| crystal | case | functional | remark | log10 of the first-order rate constant for reaction of the adsorbed species, in s⁻¹, at 250 °C |
|---|---|---|---|---|
| methyl-terminated amorphous SiO₂ with residual OH (2.8 Si-CH₃ and 1.4 OH per nm²), a model of SiOCH | reaction imidazole → N2C3H3* + H* (by N-H scission, opening one of the surface's Si-O bonds), at a gas pressure of 10 Pa, in a 1.45 nm² simulation cell | transition-state theory on optB88-vdW//r2SCAN+rVV10 | r2SCAN+rVV10 missed its lab check on sticking probabilities; a lower path may exist; one patch of a glass that a learned potential made; the slab may have a lower form; with estimated vibrations | -11.8 |